Computed values

Task: estimate the r²SCAN result for an aluminum-on-nickel substitution (Al_Ni) (site 1 of 2) in Ni2 P3 Zr2 (#2) (site fraction 1/8).
Answer: electronic DOS in a window of about ±0.4 eV centered on the Fermi energy 0.379 states/eV per atom

Q: What does HSE06 give for Ba2 Cu1 Ir1 (#160)?
A: The electronic DOS in a window of about ±0.4 eV centered on the Fermi energy is 0.537 states/eV per atom.

Task: estimate the PBEsol result for a zinc-on-copper substitution (Zn_Cu) (6-fold site) in Cu3 In3 Ni4 (#164) (site fraction 1/9).
Answer: electronic DOS in a window of about ±0.4 eV centered on the Fermi energy 0.568 states/eV per atom

Task: estimate the PBEsol result for an oxygen-on-nitrogen substitution (O_N) (next to 6 Ta) in ordered Ta0.5Nb0.5N (#164) (with 4.17% oxygen).
Answer: electronic DOS in a window of about ±0.4 eV centered on the Fermi energy 0.291 states/eV per atom

Q: What does r²SCAN give for Co2 Ti13 (#2)?
A: The electronic DOS in a window of about ±0.4 eV centered on the Fermi energy is 1.154 states/eV per atom.

Q: What does HSE06 give for a silver-on-magnesium substitution (Ag_Mg) (14-fold site) in Ba1 Mg6 Sn2 (#123) (site fraction 1/24)?
A: The electronic DOS in a window of about ±0.4 eV centered on the Fermi energy is 0.283 states/eV per atom.

Q: What does PBEsol give for a neutral Cr vacancy in TaWCr2 (P4/mmm) (32-atom cell)?
A: The electronic DOS in a window of about ±0.4 eV centered on the Fermi energy is 0.716 states/eV per atom.

Task: estimate the LDA result for a neutral platinum self-interstitial (Pt_i) in Pt1 Si1 Zr4 (#124) (24-atom supercell).
Answer: electronic DOS in a window of about ±0.4 eV centered on the Fermi energy 0.942 states/eV per atom